Calculated properties

r²SCAN run on CaFe2Al2B (P4/mmm, No. 123) finished: electric field gradient (EFG) Vzz at calcium nuclei = -1.62 ×10²¹ V/m², EFG asymmetry parameter η at the Ca site = 0.17, abs(CQ) for Ca = 1.59 MHz, highest nuclear quadrupole resonance frequency of calcium = 0.341 MHz, electric field gradient (EFG) Vzz at iron nuclei = -5.03 ×10²¹ V/m², EFG asymmetry parameter η at the Fe site = 0.76